additional O atom in a-Ni50Zr50, in one cell, at the highest saddle of the easiest endless path, with nearby atoms Ni 1.92, Zr 2.06, Zr 2.10, Zr 2.17 Å away, without zero-point energy | RPBE on rescaled r2SCAN geometries (remark: not checked against measurements; for H in metallic glasses such barriers are mostly above the measured ones; a learned potential made the glass) | overall activation barrier per atom for permeation from triplet O2 in the gas phase: -2.94 eV